Simulation summary

When Zr2CoGa (010) [P21/m, no. 11] (11.3 Å film) is calculated with HSE06 (remark: doubtful: it includes the strain energy of another functional's geometry), the surface energy is 1.85 J/m2.

We ran r2SCAN on Br substituting for Se (next to 2 Cu and 2 Rh) in Cu2RhSe4 [P2/m] (1 in 16) and found that its unit cell dimension a is 6.082 Å, its unit-cell parameter b is 3.795 Å, its cell length c is 6.726 Å, its average nearest-neighbor distance at the 4-coordinate dopant site is 2.675 Å and its volumetric strain based on volume per atom is 2.864 %.

When Cu at the Pt position (CuPt) (4-fold site) in Ca2TiPt3Si4 [C222, no. 21] (1 in 9) is calculated with PBEsol, the near-Fermi-level density of states (DOS, window half-width ≈ 0.4 eV) is 0.462 states/eV per atom.

When Au at the Cu position (AuCu) in CaNi3CuB [P6/mmm, no. 191] (1 in 6) is calculated with PET-OMat-S (machine-learned potential), the ΔE_sub is -0.52 eV.

We ran HSE06 on the (010) surface of FeCo2B [Pnma] (16.3 Å film) and found that its near-Fermi-level density of states (DOS, window half-width ≈ 0.2 eV) is 0.245 states/eV per atom, its DOS spin polarization near EF is -12.55 % and its highest spin magnetic moment among all atomic sites is 3.108 Bohr magnetons.

When Ti at the Ta position (TiTa) in TaNb2Ru5 [Pbam, no. 55] (1 in 4) is calculated with PBEsol, the near-Fermi-level density of states (DOS, window half-width ≈ 0.4 eV) is 0.601 states/eV per atom.

When a neutral As vacancy (site 2 of 7) in In7AlPAs7 [Pmm2] (32-atom cell) is calculated with MS1 (remark: doubtful), the net magnetic moment of the simulation cell (spin only) is 0.372 Bohr magnetons and the highest spin magnetic moment among all atomic sites is 0.039 Bohr magnetons.

We ran PBEsol on CdHg2ZnS4 [P3m1, no. 156] and found that its lowest optical phonon frequency at Γ (imaginary shown as negative) is 22.20 cm^-1.